Computed values

Task: estimate the r²SCAN result for Ti2NiZnC2 (space group P4mm).
Answer: net magnetic moment μ 0.00 μB per atom

Task: estimate the GGA-PBE result for monoclinic MnP$_{2}$O$_{6}$ (space group C2).
Answer: E$_{form}$ -2.00 eV atom⁻¹

Task: estimate the r2SCAN+rVV10 result for antifluorite Ag2Te (space group Fm-3m).
Answer: crystallographic density D$_{x}$ 7.77 g/cm^3, formation energy ΔE$_{cp}$ relative to the most competing phases 65 meV atom⁻¹ and cohesion energy 2.96 eV atom⁻¹
Measurements on it find a density of 7.98 g/cm³ (isometric high-temperature form, face-centered, above 149.5 C, X-ray cell). Measurements on Ag2Te (P21/c) find a cohesive energy of 2.82 eV per atom (heats of formation).

Task: estimate the r²SCAN result for monoclinic V$_{3}$Sn$_{2}$Se$_{2}$ (vanadium tin selenide) (space group C2).
Answer: maximum on-site magnetic moment 1.76 μB, magnetisation μ$_{0M}$ 0.00 T and FM stabilisation energy against the most favourable competing order -105 meV per magnetic atom

Q: What does GGA-PBE give for tetragonal MgCN$_{2}$ (space group I$\bar{4}$2d)?
A: The crystallographic density D$_{x}$ is 1.85 g/cm^3, the formation energy ΔE$_{cp}$ relative to the most competing phases is 55 meV atom⁻¹ and the cohesion energy is 5.52 eV atom⁻¹.

Q: What does GGA-PBE give for LaCoC (space group P42/mmc)?
A: The crystallographic density D$_{x}$ is 6.69 g/cm^3, the formation energy ΔE$_{cp}$ relative to the most competing phases is 49 meV atom⁻¹, the cohesion energy is 5.88 eV atom⁻¹ and the density of states at the Fermi level is 0.48 per eV per atom.

Q: What does r²SCAN give for hexagonal ScPt$_{2}$B (scandium platinum boride) (space group P6$_{2}$22)?
A: The E$_{form}$ is -1.01 eV atom⁻¹.

Q: What does GGA-PBE give for tetragonal MnFe$_{2}$S$_{4}$ (manganese iron sulfide) (space group I$\bar{4}$)?
A: The E$_{form}$ is -0.39 eV atom⁻¹.

Task: estimate the r2SCAN linear response result for orthorhombic BaY$_{2}$NiO$_{5}$ (barium yttrium nickel oxide) (space group Immm).
Answer: magnon bandwidth from linear-response theory 79 meV, Weiss temperature from linear-response exchange parameters -262 K and magnon velocity v$_{m}$ calculated by the linear-response method 44.9 km/s

Q: What does r2SCAN+U give for monoclinic Li$_{3}$Fe$_{2}$O$_{5}$ (lithium iron oxide) (space group C2/m)?
A: The maximum on-site magnetic moment is 3.84 μB, the magnetisation μ$_{0M}$ is 0.00 T and the FM stabilisation energy against the most favourable competing order is -24.7 meV per magnetic atom.

Q: What does r2SCANh give for triclinic LiCdBO$_{3}$ (space group P$\bar{1}$)?
A: The E$_{form}$ is -2.16 eV atom⁻¹.

Task: estimate the GGA-PBE result for orthorhombic YUB$_{8}$ (yttrium uranium boride) (space group Cmmm).
Answer: crystallographic density D$_{x}$ 6.87 g/cm^3, formation energy ΔE$_{cp}$ relative to the most competing phases 22 meV atom⁻¹, cohesion energy 6.58 eV atom⁻¹ and density of states at the Fermi level 0.53 per eV per atom